Computed values

According to r2SCAN, a neutral Ge vacancy in CdGeO3 ilmenite (space group R-3) (Ge-rich) has a defect formation energy of 10.22 eV.